DFT results

Calculations on In$_2$BAsSb$_2$ (space group #6) with PET-MAD-S 1.6 (machine-learned potential) yield a VRH shear modulus G of 27.15 GPa, a Young's modulus E in the Hill approximation of 70.24 GPa, a Voigt-Reuss-Hill Poisson ratio ν$_{VRH}$ of 0.293, an empirically estimated Vickers hardness of 4.100 GPa, a longitudinal wave velocity of the polycrystalline aggregate of 3.991 km s⁻¹ and a transverse wave speed c$_T$ in a polycrystalline solid of 2.158 km s⁻¹.